Calculations on BaAg2O2 (I41/amd) with r²SCAN yield a formation energy of -1.3 eV/atom.
Calculations on tetragonal AgRuO4 (I41/a) with r²SCAN yield a formation energy of -0.7 eV/atom.
Calculations on triclinic NaAgZr2F11 (P-1) with r²SCAN yield a formation energy of -3.4 eV/atom.
Calculations on hexagonal Sc6OsTe2 (P-62m) with r²SCAN yield a formation energy of -0.8 eV/atom.